Simulation summary

ScAl in Pm-3m, free-standing 1.07 nm thick (111) film, 11 atomic layers, both faces Al-terminated by r2SCAN → N(EF) 0.558 states/(eV atom)